r2SCAN+rVV10 gives Sc5GeTe4 [I4/m, tetragonal] a volume of 24 Å³/atom.
GGA-PBEsol gives BaLa9Al2N8 [P4mm, tetragonal] a surface energy of the lowest termination of the easiest face of 0.60 J/m² and a work function of the lowest termination of the easiest face of 2.18 eV.